First-principles data

Crystal, System, Functional, Remark, "Passivation reaction energy (negative if exothermic) exchanging atoms with orthorhombic S8, Fermi level at mid-gap of amorphous HfO2 [eV]", "E_pass for H2S passivation with H2 evolution, negative if exothermic, E_F = midgap of amorphous HfO2 [eV]"
an O vacancy with added S near the interface of amorphous HfO2 on amorphous SiO2, 0.3 Å into the amorphous HfO2 from interface 1, HSE06, one site in one model; a lower structure may be missing; not checked against measurements, -1.10, -0.68